Simulation summary

NbMoS3Se (space group P3m1), at 0.5 GPa by LDA -> density of states within about 0.2 eV of the Fermi level 0.457 states/eV per atom
orthorhombic Ge7C (space group Amm2) by PBE+SOC -> density of states within about 0.2 eV of the Fermi level 0.129 states/eV per atom